At the r2SCAN on HSE06 geometries level, a Mg–C defect pair (MgSi–CSi) in alpha-quartz silica [P3221, trigonal] (charge -1, spin 1/2, about C1 symmetry, nucleus: O with 1 Si at 1.66 Å, with the most spin) (remark: in a test radical the isotropic part was over 25% off the all-electron value) shows an isotropic ¹⁷O hyperfine coupling a of -92.8 MHz and an axial ¹⁷O hyperfine coupling b (A∥ = a + 2b) of -132 MHz.

At the HSE06 level, As on Hf's site in monoclinic HfO2 [P21/c] (charge 0, spin 1/2, about C1 symmetry, nucleus: O with 1 As at 1.81 Å and 2 Hf at 2.12 to 2.14 Å, 1.81 Å from the atom with the most spin) (remark: this charge is never the stable one) shows an isotropic ¹⁷O hyperfine coupling a of -5.70 MHz, an axial ¹⁷O hyperfine coupling b (A∥ = a + 2b) of -9.51 MHz, a quadrupole coupling eQVzz/h of ¹⁷O of -5.60 MHz, a field-gradient asymmetry η of 0.49, a net spin on the atom (in its Voronoi cell) of 0.051 electrons and a net s spin on the atom (in its PAW sphere) of 0.001 electrons.

At the PBEsol on HSE06 geometries level, a vacancy of Al in θ-Al2O3 [C2/m] (charge -2, spin 1/2, on the Al site with 4 O at a mean 1.77 Å, about Cs symmetry, nucleus: O with 4 Al at 1.80 to 2.07 Å, 2.62 Å from the atom with the most spin, mean of 2 alike) shows an isotropic ¹⁷O hyperfine coupling a of -4.65 MHz, an axial ¹⁷O hyperfine coupling b (A∥ = a + 2b) of -7.25 MHz, a quadrupole coupling eQVzz/h of ¹⁷O of -0.87 MHz and a net spin on the atom (in its Voronoi cell) of 0.042 electrons.